AlH3(N(CH3)3) adsorbed on Al-terminated θ-CuAl2(001) precovered with 1.1 iPr-amd per nm² (1.83 nm² cell, iPr-amd: N,N'-diisopropylacetamidinate) was studied in r2SCAN+rVV10//rev-vdW-DF2 (remark: the same calculation in rev-vdW-DF2 missed its lab check on clean surfaces), where its E_ads (negative if bound) equals -1.63 eV. Within optB88-vdW//rev-vdW-DF2, MoCl5 on Mo3Si(110) with Si termination and an Cl precoverage of 7.4 per nm² (1.35 nm² cell) (remark: the same calculation in rev-vdW-DF2 missed its lab check on clean surfaces; the layer rearranges into a higher form than its reference, and a lower one may exist) is found to have an E_ads (negative if bound) of -1.00 eV. Within rev-vdW-DF2, CH3CH2OH on Ru(0001) with 3.1 Me-amd nm⁻² preadsorbed (1.59 nm² cell, Me-amd: N,N'-dimethylacetamidinate) (remark: this method missed its lab check on clean surfaces) is found to have an E_ads (negative if bound) of -0.45 eV. Within rev-vdW-DF2, SiH3N(CH3)2* on Si-terminated tetragonal WSi2(112) precovered with 14.5 Si*/nm² (1.24 nm² cell) (remark: this method missed its lab check on clean surfaces; the search may have missed a lower arrangement of the layer) is found to have an E_ads (negative if bound) of -1.15 eV and a ΔΔE_ads vs. clean surface (positive = weaker binding) of 0.17 eV. Within r2SCAN+rVV10//rev-vdW-DF2, MoF6 on Mo(321) with 5.4 preadsorbed Si atoms per nm² (1.11 nm² cell) (remark: the same calculation in rev-vdW-DF2 missed its lab check on clean surfaces) is found to have an E_ads (negative if bound) of -2.67 eV. SiMe3Cl adsorbed on α-quartz SiO2(10-10) with 7.6 vicinal silanols per nm² (coverage 0.76 per nm², intact) was studied in RPBE-D3//r2SCAN+rVV10 (remark: the same calculation in r2SCAN+rVV10 missed its lab check), where its adsorption energy E_ads (negative = exothermic) equals -0.39 eV. Within rev-vdW-DF2, TaBr5 on TaSi2(10-12) with Si termination and an Cl precoverage of 7.9 per nm² (1.53 nm² cell) (remark: this method missed its lab check on clean surfaces; the surface itself rearranges; the layer rearranges into a lower form than its reference; may include a further rebuilding of the surface) is found to have an E_ads (negative if bound) of -0.46 eV. Within r2SCAN+rVV10, O2 adsorbed on bare amorphous HfO2 (coverage 0.84 per nm², intact) (remark: not checked against measurements; one small patch, and a learned potential made the glass) is found to have an adsorption energy E_ads (negative = exothermic) of -0.39 eV. Within r2SCAN+rVV10//rev-vdW-DF2, atomic I on NiSi2(111), Si termination, precovered by 15.6 Si per nm² (1.15 nm² cell) (remark: the same calculation in rev-vdW-DF2 missed its lab check on clean surfaces) is found to have an E_ads (negative if bound) of -2.48 eV and a ΔΔE_ads vs. clean surface (positive = weaker binding) of 0.10 eV. SiHMe3 adsorbed on Ge(100)-(2×1), with one OH and one H on each dimer, and every OH on the same side of the row (coverage 0.78 per nm², intact) was studied in HSE06-D3//r2SCAN+rVV10 (remark: not checked against measurements; at best metastable, as a reacted form is lower in r2SCAN+rVV10), where its adsorption energy E_ads (negative = exothermic) equals -0.44 eV. XeF2 adsorbed on bare bixbyite In2O3(111) (coverage 0.56 per nm², intact) was studied in HSE06-D3//r2SCAN+rVV10 (remark: not checked against measurements; at best metastable, as a reacted form is lower in r2SCAN+rVV10), where its adsorption energy E_ads (negative = exothermic) equals -0.82 eV. Within optB88-vdW//rev-vdW-DF2, adsorbed SiH2Cl2 on iPr-amd-precovered (1.3 nm⁻²) Co/Si-terminated CoSi(100) (1.56 nm² cell, iPr-amd: N,N'-diisopropylacetamidinate) (remark: the same calculation in rev-vdW-DF2 missed its lab check on clean surfaces; it may split as it lands) is found to have an E_ads (negative if bound) of -1.77 eV. Within r2SCAN+rVV10, AlMe2(OiPr) adsorbed on bare β-Si3N4(0001) (coverage 0.67 per nm², intact) (remark: not checked against measurements; counts from the monomer, though the vapour can be largely dimers; the surface is metastable, as it has a lower form; at best metastable, as a reacted form is lower in r2SCAN+rVV10) is found to have an adsorption energy E_ads (negative = exothermic) of -5.40 eV. Ti(CH3)Cl3 adsorbed on Ti5Si3(0001) exposing both Si and Ti atoms was studied in r2SCAN+rVV10//rev-vdW-DF2 (remark: the same calculation in rev-vdW-DF2 missed its lab check; run without spin, with rev-vdW-DF2's change with spin added; the program warned about an electronic state; some starts fell apart, so it may be short-lived), where its E_ads (negative if bound) equals -3.00 eV and its formation energy taking Ti(s), CH4(g), HCl(g) and H2(g) as the reference states equals -6.16 eV. RuO4 adsorbate on the (110) face of fluorinated rutile TiO2, 5.2 terminal F/nm² and 5.2 bridging F/nm² (coverage 0.87 per nm², intact) was studied in rev-vdW-DF2//r2SCAN+rVV10 (remark: not checked against measurements; depends on the slab's thickness; the surface is metastable, as it has a lower form), where its adsorption energy E_ads (negative = exothermic) equals -0.23 eV. Sn(NMe2)4 adsorbed on a free monolayer of h-BN (coverage 0.74 per nm², intact) was studied in r2SCAN+rVV10 (remark: not checked against measurements), where its adsorption energy E_ads (negative = exothermic) equals -0.65 eV. Within vdW-DF2, HNMe2 adsorbed on Pt(111), with a quarter layer of O in fcc hollows (2×2) (coverage 0.94 per nm², intact) (remark: not checked against measurements) is found to have an adsorption energy E_ads (negative = exothermic) of -1.09 eV. atomic N adsorbed on fluorinated α-Al2O3(0001), with 5.1 terminal F and 5.1 bridging F per nm² (coverage 0.73 per nm²) was studied in ωB97M-V//r2SCAN+rVV10 (remark: not checked against measurements; a bond of the surface opens), where its adsorption energy E_ads (negative = exothermic) equals -0.10 eV and its E_ads (vs. ½ N2) equals 4.91 eV. AlH(CH3)2* on Al-terminated RuAl(100) precovered by PF3* at 1.9 nm⁻² (1.07 nm² cell) was studied in r2SCAN+rVV10//rev-vdW-DF2 (remark: the same calculation in rev-vdW-DF2 missed its lab check on clean surfaces; it may split as it lands), where its E_ads (negative if bound) equals -2.41 eV and its ΔΔE_ads vs. clean surface (positive = weaker binding) equals -0.17 eV. Within r2SCAN+rVV10//rev-vdW-DF2, Si2H6 on silicon-terminated tetragonal MoSi2(112) with a pre-existing PF3 coverage of 4.0 per nm² (1.24 nm² cell) (remark: the same calculation in rev-vdW-DF2 missed its lab check on clean surfaces; the surface itself rearranges; the layer rearranges into a lower form than its reference; an adsorbed state may be short-lived; the layer has a lower arrangement that the search missed; the search may have missed a lower arrangement of the layer) is found to have an E_ads (negative if bound) of -0.53 eV and a ΔΔE_ads vs. clean surface (positive = weaker binding) of -0.15 eV. AlH2(Me-amd) adsorbed on Al-terminated NiAl(100) (Me-amd: N,N'-dimethylacetamidinate) was studied in rev-vdW-DF2 (remark: this method missed its lab check), where its E_ads (negative if bound) equals -3.70 eV and its formation energy taking Al(s), CH4(g), NH3(g) and H2(g) as the reference states equals 0.41 eV. CH4 on sphalerite-type ZnS(110) with one H2S per top Zn, a third of which are split into SH and H (coverage 0.82 per nm², intact) was studied in r2SCAN+rVV10 (remark: not checked against measurements), where its adsorption energy E_ads (negative = exothermic) equals -0.18 eV. SiH2Cl2 adsorbed on Ni-terminated δ-Ni2Si(100) (axes b < a < c) precovered with 5.7 Cl per nm² (1.05 nm² cell) was studied in rev-vdW-DF2 (remark: this method missed its lab check on clean surfaces; the layer rearranges into a higher form than its reference, and a lower one may exist), where its E_ads (negative if bound) equals -1.28 eV. Within RPBE//rev-vdW-DF2, the CH3 adsorbate on Rh(211) with an existing adlayer of 1.7 C5H4Me per nm² (1.78 nm² cell) (remark: the same calculation in rev-vdW-DF2 missed its lab check on clean surfaces; the layer has a lower arrangement that the search missed) is found to have an E_ads (negative if bound) of -2.01 eV. dicobalt hexacarbonyl tert-butylacetylene adsorbed on fluorinated rutile SnO2(110), with 4.7 terminal F and 4.7 bridging F per nm² (coverage 0.78 per nm², intact) was studied in rev-vdW-DF2//r2SCAN+rVV10 (remark: not checked against measurements; its spin isn't that in which it was relaxed; the gap nearly closes, so it's sensitive to the cell and method; depends on the slab's thickness), where its adsorption energy E_ads (negative = exothermic) equals -1.27 eV. AlEt3 adsorbed on bare AlN(10-10) (coverage 1.08 per nm², intact) was studied in RPBE-D3//r2SCAN+rVV10 (remark: not checked against measurements; partly dissociated, with a bond stretched by over 18%; counts from the monomer, though the vapour can be largely dimers; at best metastable, as a reacted form is lower in r2SCAN+rVV10), where its adsorption energy E_ads (negative = exothermic) equals -3.19 eV. I2 adsorbed on the ZrAl3(110) surface, D0₂₃ structure, Al-terminated was studied in optB88-vdW//rev-vdW-DF2 (remark: the same calculation in rev-vdW-DF2 missed its lab check; some starts fell apart, so it may be short-lived), where its E_ads (negative if bound) equals -1.59 eV and its formation energy relative to HI(g) and H2(g) equals -1.63 eV. adsorbed O3 on Ir(111) bearing 1.9 preadsorbed 1,1,1,5,5,5-hexafluoroacetylacetonate (hfac) groups per nm² (1.61 nm² cell, hfac: hexafluoroacetylacetonate) was studied in r2SCAN+rVV10//rev-vdW-DF2 (remark: the same calculation in rev-vdW-DF2 missed its lab check on clean surfaces; the layer rearranges into a higher form than its reference, and a lower one may exist; an adsorbed state may be short-lived; it may split as it lands), where its E_ads (negative if bound) equals -3.03 eV. Co(CO)3(NO) adsorbed on Si-terminated CoSi2(111) precovered with 2.7 N(CH3)2 per nm² (1.12 nm² cell) was studied in RPBE//rev-vdW-DF2 (remark: the same calculation in rev-vdW-DF2 missed its lab check on clean surfaces), where its E_ads (negative if bound) equals 0.49 eV and its ΔΔE_ads vs. clean surface (positive = weaker binding) equals 0.28 eV. Hdmap adsorbed on Al/Cu-terminated η2-CuAl(001) (axes b < c < a) (Hdmap: 1-dimethylamino-2-propanol) was studied in r2SCAN+rVV10//rev-vdW-DF2 (remark: the same calculation in rev-vdW-DF2 missed its lab check), where its E_ads (negative if bound) equals -1.68 eV and its ΔE_f [CH4(g)/H2O(g)/NH3(g)/H2(g) reference] equals 3.40 eV. Within optB88-vdW//rev-vdW-DF2, TaCl5* on Al-terminated Al3Ta(110) precovered by CH3CH(CH2)CH3* at 3.6 nm⁻² (1.4 nm² cell) (remark: the same calculation in rev-vdW-DF2 missed its lab check on clean surfaces; the layer rearranges into a higher form than its reference, and a lower one may exist) is found to have an E_ads (negative if bound) of -0.53 eV and a ΔΔE_ads vs. clean surface (positive = weaker binding) of 1.80 eV. Within RPBE-D3//r2SCAN+rVV10, CO adsorbed on GaN(10-10), with one OH on each top Ga and one H on each top N (coverage 1.01 per nm², intact) (remark: not checked against measurements; at best metastable, as a reacted form is lower in r2SCAN+rVV10) is found to have an adsorption energy E_ads (negative = exothermic) of -0.21 eV.